Computed values

yttrium scandium gallium nitride YSc2GaN4 (space group Pmm2), on the lattice of YIn2GaN4 by DD-PBE0 => theoretical smallest valence-to-conduction band gap at the same k-point 3.788 eV